At the DFT (r2SCAN) level, ZrHg3 (space group Pm-3m) shows a plasma energy of 4.7 eV, a root mean square Fermi speed of 0.47 ×10⁶ m/s, a states of both spins at Fermi level of 0.82 per eV per atom, an electron phonon coupling lambda of 0.63, a transport electron phonon coupling of 0.78 and a phonon energy below which half of the transport coupling lies of 7.4 meV.